DFT results

Ca4Pd3PtZn2 (C2, #5)
functional: SG4
density of states N(E) averaged over approximately EF ± 0.2 eV: 0.403 states/eV per atom

Sc4PSeS2 (P2/m, #10)
functional: r²SCAN
enthalpy of formation: -2.0 eV per atom

LiTiHf2O6 (I4/m, #87)
functional: SevenNet-0 (machine-learned potential)
V/N: 10 Å³/atom

Zn2Cd2S2SeTe (Fmm2, #42)
functional: r²SCAN
mass density: 5.131 g/cm3
mean nearest-neighbour (NN) spacing: 2.471 Å